Calculated properties

1. β-Si3N4, starting from the P63 structure: PET-OMat-S (machine-learned potential) energy relative to the I-43d structure -95.34 meV/atom